First-principles data

CdCuZnTe₃ in No. 44, ε_[010] = +0.5%, uniaxial
functional: DFT (PBEsol)
average DOS within approximately ±0.2 eV of the Fermi level: 0.439 states/eV per atom
strain energy per atom: 0.081 meV/atom
uniaxial stress (+ tensile, − compressive): 0.189 GPa